Computed values

According to PET-MAD-S 1.6+D3(BJ) (machine-learned potential), In substituting for Sn (site 3 of 4) in Sn4S3Se5 [P1] (1 in 8) has a substitution energy of 0.16 eV.